DFT results

compound & system & functional & remark & result \\
\hline
a 5-atom Zn cluster on Mo(110) & lowest form found, unreacted with the surface & PBEsol & the same calculation in r2SCAN+rVV10 missed its lab check & binding energy per atom against isolated adatoms (positive if bound) 0.22 eV; energy to detach one atom as an isolated adatom 0.36 eV; energy per atom relative to the bulk metal -0.46 eV; binding energy per atom against free atoms (positive if bound) 2.05 eV; energy to split into adsorbed clusters of 3 and 2 atoms 0.44 eV \\
a 2-atom In cluster on β-Si3N4(10-10) with 4.5 NH2 and 4.5 NH per nm² & lowest form found, unreacted with the surface & PBEsol & the same calculation in r2SCAN+rVV10 missed its lab check & binding energy per atom against isolated adatoms (positive if bound) 0.42 eV; energy to detach one atom as an isolated adatom 0.84 eV; binding energy per atom against free atoms (positive if bound) 1.19 eV \\
Sb_3 on clean Si(100)-p(2×2) with buckled dimers & lowest form found, unreacted with the surface & r2SCAN+rVV10 & this method missed its lab check; the intact adatom is only metastable & binding energy per atom against isolated adatoms (positive if bound) 0.32 eV; energy to detach one atom as an isolated adatom -0.54 eV \\
supported Cu cluster of 5 atoms on α-SiO$_{2}$(101) (cristobalite) with 4.9 single SiOH/nm² & lowest form found, unreacted with the surface & r2SCAN+rVV10 & this method missed its lab check; may include a change of the surface itself; the intact adatom is only metastable; the flat form isn't level & binding energy per atom against isolated adatoms (positive if bound) 1.45 eV; energy to detach one atom as an isolated adatom 1.77 eV \\
a 4-atom Al cluster on monolayer MoSe2 & lowest form found, unreacted with the surface & r2SCAN+rVV10 & this method missed its lab check & binding energy per atom against isolated adatoms (positive if bound) 0.73 eV; energy to detach one atom as an isolated adatom 1.51 eV; energy per atom relative to the bulk metal 1.63 eV; binding energy per atom against free atoms (positive if bound) 2.11 eV; energy to split into adsorbed clusters of 2 and 2 atoms 2.14 eV \\
adsorbed Bi cluster of size n = 4 on Rh(111) & lowest form found, unreacted with the surface & PBEsol & the same calculation in r2SCAN+rVV10 missed its lab check; a larger cell may hold a lower, longer shape & binding energy per atom against isolated adatoms (positive if bound) -0.02 eV; energy to detach one atom as an isolated adatom -0.09 eV; binding energy per atom against free atoms (positive if bound) 4.63 eV; energy to split into adsorbed clusters of 2 and 2 atoms -0.14 eV \\